First-principles data

Formula & Space group & System & Theory & Result & measured \\
\hline
KSnP & P6_3mc, no. 186 & (10-10)-oriented surface & r2SCAN+rVV10 & workfunction 3.05 eV & - \\
KBrO3 & P2_13, no. 198 & - & r2SCAN & density 2.92 g/cc; cohesive energy E_c 2.79 eV atom⁻¹ & KBrO3 (hexagonal, R3m): density 3.27 g/cm³ (298 K) \\